compound	system	theory	remark	principal ¹⁷O hyperfine value (smallest in size) [MHz]	principal ¹⁷O hyperfine value (middle in size) [MHz]	principal ¹⁷O hyperfine value (largest in size) [MHz]	core-polarization part of the isotropic ¹⁷O hyperfine coupling [MHz]
sapphire (Al2O3)	substitutional Os on the Al site, charge -2, spin 1/2, about C1 symmetry, nucleus: O with 4 Al at 1.84 to 2.01 Å, 3.2 Å from the atom with the most spin	DFT-HSE06	this charge is never the stable one	-6.12	-6.22	-8.55	0.28